Calculated properties

Task: estimate the rev-vdW-DF2 result for the band of the antisymmetric C-H stretch of CH2 bonded to two C (mixed with the antisymmetric C-H stretch of CH2 bonded to C and Si; one mode per cell) at the reacting site after the step O-H* + Si(nPr)(OMe)3 → O-Si(nPr)(OMe)2* + MeOH on SiO₂ (amorphous, surface OH: 4.1 nm⁻²) (1.5 nm² cell) (remark: one small patch, and a learned potential made the glass; the product may have lower forms).
Answer: average length of the stretching bonds 1.105 Å

Task: estimate the r2SCAN+rVV10 result for the band of the antisymmetric Si-H stretch of SiH3 bonded to Ge (4 modes per cell) at the reacting site after the step Si2H6(g) → SiH3* + SiH3* (at the two atoms of one dimer (bare Ge and bare Ge)) on (2×1) Si(001) with H termination everywhere else (2.4 nm² cell) (remark: the product may have lower forms).
Answer: average length of the stretching bonds 1.485 Å and Cartesian interatomic force constant along the bond 16.7 eV/Å²

Task: estimate the rev-vdW-DF2 result for the band of the O-H stretch of hydrogen-bonded OH bonded to two Hf (2 modes per cell) at the reacting site before the step O-H* + HfBr4 → O-HfBr3* + HBr on hydroxylated m-HfO₂(1̄11) with 2.3 terminal and 2.3 bridging OH groups per nm² (1.3 nm² cell).
Answer: average length of the stretching bonds 1.012 Å

Task: estimate the PBEsol result for the band of the C-H stretch of CH3 bonded to N (the 3rd highest in wavenumber of 3 such; one mode per cell) at the reacting site after the step Hf(NEtMe)4 → Hf(NEtMe)3* + NEtMe* on adsorbate-free β-Si₃N₄(0001) surface (1.5 nm² cell) (remark: the product may have lower forms).
Answer: average length of the stretching bonds 1.143 Å